{"formula": "CuAu3", "sg": "No. 221", "case": "vanadium on the gold site, substitution level 1/24", "xc": "DFT (r2SCAN)", "near-Fermi-level density of states (DOS, window half-width ≈ 0.4 eV) [states/eV per atom]": 0.342, "spin polarisation near the Fermi level [%]": 15.18, "maximum local spin moment [μB]": 2.560}
{"formula": "FeNb2S6", "case": "sheet", "xc": "hybrid DFT (HSE06)", "near-Fermi-level density of states (DOS, window half-width ≈ 0.4 eV) [states/eV per atom]": 0.086, "spin polarisation near the Fermi level [%]": 29.06, "maximum local spin moment [μB]": 2.513}
{"formula": "hexagonal Ti5Si3", "case": "point defect Au_Ti (15-fold site), substitution level 1/20", "xc": "DFT (PBEsol)", "near-Fermi-level density of states (DOS, window half-width ≈ 0.4 eV) [states/eV per atom]": 0.708}
{"formula": "Pb3Zr5Se", "sg": "No. 193", "case": "neutral point defect Pb_i, supercell of 36 atoms", "xc": "DFT (LDA)", "near-Fermi-level density of states (DOS, window half-width ≈ 0.4 eV) [states/eV per atom]": 0.529}
{"formula": "Sn2Zn", "sg": "No. 225", "xc": "BEEF-vdW", "remark": "doubtful", "near-Fermi-level density of states (DOS, window half-width ≈ 0.4 eV) [states/eV per atom]": 0.361}
{"formula": "Al4Ga4Mg5", "sg": "No. 87", "xc": "DFT (LDA)", "near-Fermi-level density of states (DOS, window half-width ≈ 0.4 eV) [states/eV per atom]": 0.362}
{"formula": "B11 AuTi", "xc": "DFT (r2SCAN)", "near-Fermi-level density of states (DOS, window half-width ≈ 0.4 eV) [states/eV per atom]": 0.532}
{"formula": "Ag4W4ZrHf3", "sg": "No. 107", "xc": "DFT (r2SCAN)", "near-Fermi-level density of states (DOS, window half-width ≈ 0.4 eV) [states/eV per atom]": 0.449, "ΔE_mix vs. P4/nmm HfWAg and P4/nmm ZrWAg [meV atom⁻¹]": 2.037}